Calculated properties

* hydroxylated α-cristobalite SiO2(101) (single silanols, 4.9 OH/nm²), band of the bend of OH bonded to Si (mixed with the Si-O stretch of OH bonded to Si; motion of the slab's own bonds; the lower in wavenumber of 2 such; 4 modes per cell) at the reacting site before the step O-MoOCl3* + NH3 → O-MoOCl2(NH2)* + HCl (earlier: MoOCl4 binds at O-H and loses Cl as HCl), 1.6 nm² cell: r²SCAN+rVV10 (remark: not checked against measurements) infrared intensity (per cell, field normal to the surface) 200 km/mol